Simulation summary

| crystal | case | functional | net spin population on the first reactant's atoms |
|---|---|---|---|
| saddle point for the gas-phase CoCl2 + SiHCl3 → Co(SiCl3)Cl + HCl silylation reaction | on the quartet potential energy surface | ωB97X-D3(BJ) | 2.76 |